Simulation summary

rMS-RPBEl predicts that an arsenic substitutional on bismuth in BaPd$_{4}$BiP$_{2}$ (barium palladium bismuth phosphide) (P4/mmm, no. 123) (sublattice concentration 1/4) has a density of states within about 0.4 eV of the Fermi level of 0.569 states/eV per atom.
DFT-PBEsol gives neutral antisite silver on the gallium sublattice in ScAgGa intermetallic (P$\bar{6}$m2, no. 187) (36-atom supercell) a density of states within about 0.4 eV of the Fermi level of 0.630 states/eV per atom.
DFT (LDA) gives Nb$_{2}$Si (niobium silicide) (I4/mcm, no. 140) a density of states within about 0.4 eV of the Fermi level of 0.724 states/eV per atom.
DFT-r2SCAN gives Ti$_{2}$NbAl$_{3}$ intermetallic (Cmmm, no. 65) a density of states within about 0.4 eV of the Fermi level of 0.631 states/eV per atom.
vdW-DF3-opt2 gives a neutral V-on-Ta antisite (14-fold site) in Ta4V3 (P6/mmm) (28-atom cell) a density of states within about 0.4 eV of the Fermi level of 1.108 states/eV per atom.
r2SCAN+D3(BJ)-ATM predicts that a neutral W vacancy (site 2 of 2) in TaW2MoSe8 (Cm) (24-atom cell) has a density of states within about 0.4 eV of the Fermi level of 0.227 states/eV per atom.
HISS gives V$_{3}$S$_{4}$ (vanadium sulfide) (P6$_{3}$/m, no. 176) a density of states within about 0.4 eV of the Fermi level of 0.156 states/eV per atom.
DFT-HSE06 predicts that Y2ZnAl (Fm-3m) has a density of states within about 0.4 eV of the Fermi level of 0.475 states/eV per atom.